Formula  System  Theory  Remark  Result
MgO/BeO superlattice (rock salt, (001) orientation)  7 and 1 cation planes in turn, stress-free, space group P21, pseudocubic axes a ≤ b  PBEsol on r2SCAN+rVV10 geometries  not checked against measurements; functionals give different space groups  average magnesium Born charge along a 1.97 e; site-averaged b-axis Born effective charge of magnesium 1.97 e; average Born effective charge of Mg along the c axis 1.96 e; average beryllium Born charge along a 1.66 e; site-averaged b-axis Born effective charge of beryllium 1.89 e; average Born effective charge of Be along the c axis 2.11 e
NaCl-type MgO  (111) film at 0% biaxial strain, space group Fm-3m, pseudocubic axes a ≤ b ≤ c  PBEsol on r2SCAN+rVV10 geometries  not checked against measurements  average magnesium Born charge along a 1.96 e; site-averaged b-axis Born effective charge of magnesium 1.96 e; average Born effective charge of Mg along the c axis 1.96 e; average oxygen Born charge along a -1.96 e; site-averaged b-axis Born effective charge of oxygen -1.96 e; average Born effective charge of O along the c axis -1.96 e
Be-doped rock-salt MgO (3 Be replacing Mg in 16 formula units)  one quasi-random cell, stress-free, space group P1, pseudocubic axes a ≤ b ≤ c  PBEsol on r2SCAN+rVV10 geometries  not checked against measurements  average magnesium Born charge along a 1.97 e; site-averaged b-axis Born effective charge of magnesium 1.97 e; average Born effective charge of Mg along the c axis 1.97 e; average beryllium Born charge along a 1.90 e; site-averaged b-axis Born effective charge of beryllium 1.98 e; average Born effective charge of Be along the c axis 1.85 e
Sr-doped rock-salt MgO (1 Sr replacing Mg in 16 formula units)  stress-free, space group Im-3m, pseudocubic axes a ≤ b ≤ c  PBEsol on r2SCAN+rVV10 geometries  not checked against measurements  average magnesium Born charge along a 1.99 e; site-averaged b-axis Born effective charge of magnesium 1.99 e; average Born effective charge of Mg along the c axis 1.99 e; average strontium Born charge along a 2.42 e; site-averaged b-axis Born effective charge of strontium 2.42 e; average Born effective charge of Sr along the c axis 2.42 e